First-principles data

Task: estimate the r2SCAN with HSE06 band edges result for Mg on Sm's site in rhombohedral SmOF (in the growth that favours it most) (remark: further charges may be stable).
Answer: defect formation energy ΔHD,q (q = 0, EF = EV) 2.48 eV and defect formation energy ΔHD,q (q = -1, EF = EV) 3.90 eV